Crystal & Symmetry & Functional & Energy of mixing from AlAg and AlNi in the R-3m structure [meV/atom] \\
\hline
Al2NiAg & P2/m & SevenNet-0 (machine-learned potential) & 60.37 \\